Q: What does LAK give for rhombohedral K3NaCrCl6 in R-3m (at 8 GPa)?
A: The density of states within about 0.4 eV of the Fermi level is 0.213 states/eV per atom, the spin polarisation near the Fermi level is 100 % and the largest spin moment on one atom is 3.739 μB.

Task: estimate the DFT (r2SCAN) result for tetragonal TiVO4 in I-4m2 (starting from the F222 structure) (remark: doubtful: it includes the strain energy of another functional's geometry).
Answer: energy of formation -2.92 eV per atom

Measurements on unstrained InGaO3 (β-Ga2O3 type, C2/m) find a band gap of 3.3 eV (approximate).
Task: estimate the PBE0 result for InGaO3 in R3c (+1.6% biaxial strain in the (0001) plane).
Answer: theoretical smallest direct gap 3.978 eV

Task: estimate the DFT-PBEsol result for RuB2-type OsB2.
Answer: density of states within about 0.4 eV of the Fermi level 0.221 states/eV per atom